Computed values

rev-vdW-DF2 gives the band of the antisymmetric Si-Cl stretch of Cl bonded to Si (one mode per cell) at the reacting site after the step SiHCl3(g) → SiHCl2* + Cl* (at two neighbouring top atoms (bare Si and bare Si)) on otherwise H-covered Si(111) (1.2 nm² cell) (remark: the product may have lower forms) a mean bond distance of the stretching bonds of 2.067 Å.
r²SCAN+rVV10//rev-vdW-DF2 gives the reaction Rh(EtCp)(CO)2* → Rh(cyclo[C(CHCH3)CHCHCHCH])(CO)2* + H* on Rh(111) precovered with 10.2 H per nm² (1.57 nm² cell) (remark: the same calculation in rev-vdW-DF2 missed its lab check on clean surfaces' barriers; the slab's lower magnetic state isn't used) a forward barrier E_a,fwd, referenced to the adsorbed reactant of 0.52 eV, a saddle-point energy with respect to the gaseous reactant of -3.11 eV and a transition-state energy relative to that on the clean surface, both referenced to the gas phase of 0.28 eV.
r²SCAN predicts that an O atom (bonded to 1 In, 1 Ga and 1 Zn; 3.23 Å from the defect) at an O vacancy holding one H (charge -1; as H on metal; the missing O was bonded to 1 In, 2 Ga and 1 Zn; nearest metals Ga at 1.6 Å, Ga at 1.8 Å, Zn at 2.5 Å, In at 2.8 Å and Ga at 3.3 Å) in amorphous In-Ga-Zn-O (In:Ga:Zn = 2:3:1) (remark: such values missed their lab check; a learned potential made the glass; metals trap two of the electrons, and in HSE06 such forms are almost never as stable as charge +1) has a ¹⁷O C_Q of 5.20 MHz and an EFG asymmetry parameter η of 0.24.
harmonic transition-state theory on RPBE//rev-vdW-DF2 gives the reaction Ru(tmm)(CO)3* → Ru(tmm)(CO)2* + CO* on Ru(10-15) precovered with 8.9 CO per nm² (1.69 nm² cell, tmm: trimethylenemethane) (remark: an adsorbed state may be short-lived; may be too fast, as any rise to the separated fragments isn't counted; the reactant is unbound in this method, so this means little) a log10 of the forward rate constant in s⁻¹ at 200 °C of 9.2, a log10 of the forward rate constant in s⁻¹ at 300 °C of 9.8 and a log10 of the forward rate constant in s⁻¹ at 400 °C of 10.2.
DD-r²SCAN predicts that a Hf-on-Ga substitution complexed with a vacancy on the O sublattice in β-Ga₂O₃ (C2/m, #12) (on the Ga site with 6 O neighbours at a mean 2.00 Å and the O site with 4 Ga neighbours at a mean 2.01 Å, net spin 1 μB at charge +2 and 0 μB at charge +1, in a metastable form at charge +2 and +1) (remark: one charge is never the lowest (negative U); the pair isn't bound at some charges; the host also self-traps holes; such barriers missed their lab check, and real ones can be far lower) has a classical barrier for hole capture at charge state +1 (configuration-coordinate diagram) of 0.76 eV and a Marcus activation energy for hole capture by the defect in charge state +1 of 0.61 eV.
RPBE//r²SCAN+rVV10 predicts that initially clean Nb(110) after adsorption of 9.8 Br atoms per nm² (0.92 nm² cell) (remark: r2SCAN+rVV10 missed its lab check on level shifts) has a φ of 3.79 eV and a work function change upon surface modification of -0.60 eV.
HSE06 on r²SCAN geometries predicts that an O atom (bonded to 3 In and 1 Ga; 3.39 Å from the defect) at an O vacancy holding one H (charge +1; as H on metal; the missing O was bonded to 1 In and 2 Ga; nearest metals In at 1.6 Å, Ga at 1.9 Å, Ga at 3.2 Å, In at 3.2 Å and Ga at 3.3 Å) in amorphous In-Ga oxide (In:Ga = 2:1) (remark: such values missed their lab check; a learned potential made the glass; includes a lasting rearrangement of the glass) has a ¹⁷O C_Q of 2.40 MHz.
r²SCAN+rVV10 predicts that the reaction O-H* + O-Ta(NMe2)4* → (O)2Ta(NMe2)3* + HNMe2 (later ligand exchange; following O-H* + Ta(NMe2)5 → O-Ta(NMe2)4* + HNMe2; the grafted Ta is bonded to two O and one OH of the surface) on hydroxylated monoclinic HfO2(001), with 7.6 bridging OH per nm² (1.06 nm² cell) (remark: not checked against measurements) has an energy of reaction to the separated products at the best site found of -0.59 eV and a reaction energy to the adsorbed products, before desorption of -0.94 eV.
rev-vdW-DF2 predicts that the reaction SiH4* + Cl* → SiH3* + HCl* on Si-terminated TaSi2(10-12) precovered with 9.2 Cl per nm² (1.53 nm² cell) (remark: this method missed its lab check on clean surfaces' barriers; the layer has a lower arrangement that the search missed; the barrier may be too high, as the path starts above the reactants' lowest state; the surface itself rearranges; the layer rearranges into a higher form than its reference, and a lower one may exist; may include a further rebuilding of the surface; the layer is metastable; only an estimate, as no saddle converged; it binds differently on the clean surface; the clean surface's value is doubtful) has a transition-state energy relative to that on the clean surface, both referenced to the gas phase of 3.68 eV.
HSE06 (partly with r²SCAN force constants) + T-matrix gives an I substitutional in C (Fd3̄m, #227) (charge +2, 1 unpaired electron) (remark: not checked against measurements; leaves out scattering by the defect's spin or reorientation; from a small supercell, whose images affect the defect strongly) a lowest frequency of resonant phonon scattering, identified from phase shifts, sharp or broad of 4.6 THz.
transition-state theory on r²SCAN+rVV10 predicts that a lone Si ad-atom on Au(111) (remark: this method missed its lab check on barriers) has an adatom hop rate per path along the easy diffusion direction at 25 °C of 1.8e+09 s⁻¹, an adatom hop rate per path along the easy diffusion direction at 100 °C of 8.9e+09 s⁻¹, an adatom hop rate per path along the easy diffusion direction at 250 °C of 5.5e+10 s⁻¹ and an adatom hop rate per path along the easy diffusion direction at 400 °C of 1.5e+11 s⁻¹.
rev-vdW-DF2//r²SCAN+rVV10 predicts that the removal of one surface atom as SiF4(g) on a-Si₃N₄ with F and NH (rearranged) in which 5.2 N per nm² have each become 3 F (1.16 nm² cell) (remark: not checked against measurements; a rebuilt layer, which a real surface needn't reach; an upper bound; one patch of a glass that a learned potential made) has an E_removal (easiest site found, any ligands from the surface) of 2.27 eV.
r²SCAN predicts that Hf on Si's site next to interstitial Li in α-quartz SiO2 (P3221) (charge +1) (remark: such values missed their lab check) has an initial-state O 1s core-level binding-energy shift relative to the perfect crystal, averaged over 2 atoms 1.4 Å from the defect center of 1.10 eV, an initial-state Si 2p core-level binding-energy shift relative to the perfect crystal, averaged over 2 atoms 2.8 Å from the defect center of 0.73 eV, an initial-state O 1s core-level binding-energy shift relative to the perfect crystal, averaged over 2 atoms 2.9 Å from the defect center of 0.55 eV, an initial-state O 1s core-level binding-energy shift relative to the perfect crystal, averaged over 2 atoms 3.2 Å from the defect center of 1.43 eV, an initial-state O 1s core-level binding-energy shift relative to the perfect crystal, averaged over 2 atoms 3.6 Å from the defect center of 0.80 eV and a Si 2p XPS binding energy shift from the pristine host (initial-state approximation, one atom 3.8 Å away from the defect center) of 0.48 eV.
r²SCAN+rVV10 gives the reaction Si-C + HCl → Si-Cl + H-C of one molecule with one Si-C bond in Si₄₂C₁₀O₆₄ model of amorphous silicon oxycarbide containing 9 at.% carbon and no hydrogen (at one 1.89 Å bond picked as typical, with the attacked Si bonded to 3 O and 1 C, and the leaving C to 4 Si at angles of 107°, 114° and 117° to the bond) (remark: not checked against measurements; the glass is a bond-switching model) an E(pre-reaction complex) − E(empty glass) − E(free molecule) of 0.92 eV.
HSE06+D3(BJ)//r²SCAN+rVV10 gives a single Ni adatom on bare wurtzite ZnO(10-10) (unreacted with the surface) (remark: the same calculation in r2SCAN+rVV10 missed its lab check; the intact adatom is only metastable) an energy required to remove the adatom from the surface to vacuum as a free atom of 2.06 eV.
rev-vdW-DF2 predicts that subsurface interstitial N under the Si-terminated hexagonal MoSi₂(101̄1) surface (the most weakly bound atom of an adsorbed layer of 5.6 N atoms/nm² (4 per cell), with the others left on the surface, most stable site 2.15 to 4.3 Å deep) (remark: the layer reconstructs the surface, and other reconstructions may be lower) has a largest N-induced displacement of a host atom (all N atoms in the cell combined) of 1.17 Å and a N-induced host strain energy (supercell total for all N atoms) of 4.16 eV.
r²SCAN gives an O atom (bonded to 1 In and 2 Ga; 1.75 Å from the defect) at an O vacancy (charge +2; the missing O was bonded to 3 Ga; nearest metals Ga at 1.6 Å, Ga at 2.4 Å, Ga at 3.1 Å, In at 3.3 Å and Ga at 3.6 Å) in a-InGaO (In:Ga = 1:5) (remark: such values missed their lab check; a learned potential made the glass; includes a lasting rearrangement of the glass) a ¹⁷O C_Q of 5.34 MHz and an EFG asymmetry parameter η of 0.60.
RPBE on r²SCAN geometries gives vacancy-mediated Ag diffusion in ZrB₂ (P6/mmm, #191) (on Zr's site, paired with a vacancy of Zr) (remark: not checked against measurements; may not be converged with the cell's size) a binding energy of the solute–vacancy pair (positive values mean binding) of 0.05 eV.
r²SCAN predicts that an O atom (bonded to 5 Zn at 2.01 to 2.13 Å) in amorphous Ga-Zn oxide (Ga:Zn = 1:5) (defect-free, quenched sample 3) (remark: such values missed their lab check; a learned potential made the glass) has a ¹⁷O C_Q of 2.49 MHz and an EFG asymmetry parameter η of 0.41.
RPBE//rev-vdW-DF2 gives adsorbed SiH₃SiHSiH₃ on the Si-terminated tetragonal-phase WSi₂(112) slab with a preadsorbed N(CH₃)₂ coverage of 4.0 nm⁻² (1.24 nm² cell) (remark: the same calculation in rev-vdW-DF2 missed its lab check on clean surfaces) a formation energy relative to SiH₄(g) and H₂(g) of 1.70 eV and a change in adsorbate binding energy from the clean surface (positive = weakened, negative = strengthened) of 2.01 eV.
HSE06 on r²SCAN geometries predicts that an O atom (bonded to 3 In at 2.08 to 2.13 Å) in a-InZnO (In:Zn = 1:3) (defect-free, quenched sample 5) (remark: such values missed their lab check; a learned potential made the glass) has a ¹⁷O C_Q of 4.58 MHz.
r²SCAN predicts that an O atom (bonded to 1 In and 2 Ga; 3.00 Å from the defect) at interstitial H (charge +1; as a hydroxyl; nearest metals Ga at 2.3 Å, Ga at 2.4 Å, In at 2.5 Å, Ga at 3.0 Å and In at 3.0 Å) in amorphous In-Ga oxide (In:Ga = 1:2) (remark: such values missed their lab check; a learned potential made the glass) has a ¹⁷O C_Q of 4.98 MHz and an EFG asymmetry parameter η of 0.52.
r²SCAN on HSE06 geometries predicts that a Co-on-Si substitution in zincblende Si₀.₅Ge₀.₅ (an ordered alloy, charge 0, spin 1/2, about C3v symmetry, nucleus: Si with 4 Ge at 2.39 to 2.41 Å, 3.97 Å from the atom with the most spin, mean of 3 alike) (remark: may be spin-contaminated; the isotropic part lacks core polarization) has an A_iso(²⁹Si) of -21.2 MHz and a b(²⁹Si) (A∥ = a + 2b) of -3.16 MHz.
transition-state theory on r²SCAN+rVV10 with PBEsol's prefactor predicts that an isolated Rh adatom at the B-type step (triangular microfacet) on Hf(0001) (remark: this method missed its lab check on barriers; the program warned about an electronic state; the slab's magnetism may be an artefact; the prefactor is assumed, and may be tenfold off) has an exchange rate per path for step descent at 25 °C of 210 s⁻¹, an exchange rate per path for step descent at 100 °C of 23000 s⁻¹, an exchange rate per path for step descent at 250 °C of 4.8e+06 s⁻¹ and an exchange rate per path for step descent at 400 °C of 9.4e+07 s⁻¹.
HSE06-D3//r²SCAN+rVV10 gives GaEt3 adsorbed on bare rutile TiO2(110) (coverage 0.87 per nm², intact) (remark: not checked against measurements; depends on the slab's thickness; at best metastable, as a reacted form is lower in r2SCAN+rVV10) an adsorbate binding energy E_b (more negative = stronger binding) of -1.50 eV.
RPBE//r²SCAN+rVV10 predicts that the reaction B2H6 → H* + B2H5* (dissociative adsorption) on clean Mo(110) (1.12 nm² cell) (remark: not checked against measurements) has an adsorption energy before reaction, E(adsorbed) − E(separated) of -0.50 eV and a reaction energy relative to the separated reactants of -1.14 eV.
r²SCAN gives Ru diffusion along the coincidence interface of Cu(111) with Ru(0001) (matched at 13:12 surface cells, rotated by 16.1°, Ru strained by -2.7% and -2.7%) (remark: this method missed its lab check; an idealized interface) a diffusion activation energy along [1̄01], including any defect formation of 1.73 eV, a diffusion activation energy along [12̄1], including any defect formation of 1.73 eV, an activation energy in the easiest direction minus the bulk value of -0.66 eV and an activation enthalpy of s·δ·D_gb relative to volume diffusion, lowest-energy direction of -1.07 eV.
r²SCAN predicts that a Hf-on-Al substitution in ordered AlSb₀.₁₂₅As₀.₈₇₅ (F4̄3m, #216) (an ordered alloy, on the 16e site with 4 As neighbours at a mean 2.48 Å) has a nearest-neighbour Hf–As distance, charge state 0 of 2.60 Å and a hafnium displacement from the lattice site in the 0 charge state of 0.04 Å.
r²SCAN+rVV10 gives a Hf atom (bonded to 3 N and 5 C) of intact adsorbed HfCp(NMe2)3 on clean Pt(111) (coverage 0.94 per nm²) a r(Hf-N) of 2.19 Å, a Hf-C bond length (min) of 2.59 Å, a longest Hf–C bond of 2.65 Å and a vertical offset Δz from the highest non-H atom of the pre-adsorption surface of 2.9 Å.
r²SCAN molecular dynamics predicts that the recoil ejection of F from the surface of reconstructed OH-terminated amorphous InGaZnO₄ surface with 5.2 HF/nm² added (kick along the outward normal to the F atom, which has 1 F-Zn bond to the surface and lies 0.69 Å below the highest atom, 1.16 nm² cell at 0 K, one trajectory after a recoil of 6.383 eV) (remark: the fragment may still share charge with the slab where its flight was stopped; a learned potential made the glass) has a normal kinetic energy of the F atom at 6.78 fs of 5.90 eV, a normal kinetic energy of the F atom at 13.95 fs of 5.15 eV, a normal kinetic energy of the F atom at 20.32 fs of 4.58 eV, a normal kinetic energy of the F atom at 28.45 fs of 3.89 eV, a normal kinetic energy of the F atom at 37.25 fs of 3.13 eV and a normal kinetic energy of the F atom at 46.25 fs of 2.52 eV.
r²SCAN with half a core hole gives an O atom (neighbours Ga at 1.89 Å (which has 4 O), Ga at 1.96 Å (5 O), Ga at 2.17 Å (5 O), Ga at 2.18 Å (5 O)) in a-GaZnO (Ga:Zn = 2:1) (defect-free, quenched sample 2, 1 eV broadening, energy scale calibrated to ZnO's measured peak) (remark: such values missed their lab check; a learned potential made the glass) a leading-edge position of the O K-edge XAS at σ_abs = 0.25 Mb of 532.76 eV, a normalized first moment of the O K-edge XAS spectrum over 528–548 eV of 539.03 eV, a position of the 1st of 3 absorption peaks at the O K edge of 535.4 eV, an O K-edge XAS peak position (peak 2 of 3) of 541.0 eV and a hν at O K-edge XAS peak 3 of 3 of 546.0 eV.
r²SCAN predicts that an In atom (bonded to 5 O; to 6 O without the defect; 2.34 Å from the defect) at an O vacancy (charge 0; the missing O was bonded to 2 In and 2 Zn; nearest metals Zn at 1.6 Å, Zn at 1.7 Å, In at 2.0 Å, In at 2.3 Å and Ga at 3.3 Å) in amorphous In-Ga-Zn-O (In:Ga:Zn = 5:1:3) (remark: such values missed their lab check, which had only other elements; a learned potential made the glass; the structure isn't a minimum in HSE06) has a ¹¹⁵In NQCC (C_Q) of -160 MHz and an EFG asymmetry parameter η of 0.60.